Calculated properties

HSE06 run on Hf2Pd2SiGe3 (Amm2) finished: average volume per atom = 17.1 Å3/atom
HSE06 run on HfSr₂O₄ (I4/mmm), external pressure of 15 GPa finished: calculated lowest direct bandgap = 5.450 eV, Hill-averaged shear modulus GH = 92.92 GPa, aggregate Young's modulus Y (VRH) = 241.2 GPa, elastic stiffness constant C11 = 407.0 GPa, elastic stiffness constant C12 = 81.56 GPa, elastic stiffness constant C13 = 113.0 GPa
r²SCAN run on ZrHf₂SiO₈ (P4̄2m) finished: formation energy from the elements = -3.63 eV/atom
evGW0@r2SCAN run on TlTaF8 (Amm2) finished: calculated energy gap = 4.39 eV
vdW-DF-C09 run on InLaCa₂S₄ (Imma), ordered, space group Imma, 46% unlike pairs (remark: doubtful: it includes the strain energy of another functional's geometry) finished: formation energy from the elements = -1.97 eV/atom
r²SCAN run on Cr6WSi (Pm-3) finished: bulk elastic modulus = 265 GPa
HSE06 run on Zn₃MgCsAs₃ (Pmm2), fixed CsCdZn₃As₃ cell finished: calculated energy gap = 0.95 eV
PBEsol run on Ti₂HfBa₃O₉ (Amm2), (010) biaxial strain, ε = -1.5% finished: calculated energy gap = 2.50 eV
rev-vdW-DF2 run on WHfS2Te2 (P-3m1) finished: density of electronic states g(E) within roughly 0.4 eV on either side of the Fermi level = 0.463 states/eV per atom
PET-OMat-S (machine-learned potential) run on anti-CdCl2-type cesium monoxide (R3̄m) (remark: without LO-TO splitting) finished: ω_max(Γ) = 261 1/cm
MACE-MPA-0 (machine-learned potential) run on VTiO₄ (I4₁md), +2% [100] uniaxial strain finished: average volume per atom = 10.7 Å3/atom
r²SCAN run on Cu4In2Sn (R-3m), at 12 GPa finished: unit cell dimension a = 3.002 angstrom, density = 9.246 g cm⁻³, avg. NN distance rNN = 2.595 angstrom, minimum first-shell distance around Cu = 2.408 angstrom, maximum first-shell Cu–neighbour separation r_max = 2.678 angstrom, ΔV/V = -11.86 %